Calculated properties

Calculations on HgMgS2 [P3m1] with PBE (remark: doubtful) yield a static k value of 12.7. With PBEsol, we obtain for Al4P3As [Pm] a static k value of 10.9.